Simulation summary

unsupported 5-cation-layer HfO₂ (1̄11) slab cleaved from the monoclinic P21/c phase, with 2 H2O taken up on each face per 44 Å² cell by r2SCAN+rVV10 (remark: not checked against measurements) -> surface stress along the 6.69 Å cell edge (tensile positive) 1.94 N/m, surface stress in the in-plane direction orthogonal to the 6.69 Å edge of the surface cell (positive values tensile) 2.28 N/m, absolute off-diagonal component of the surface stress tensor, with one axis along the 6.69 Å cell edge 0.70 N/m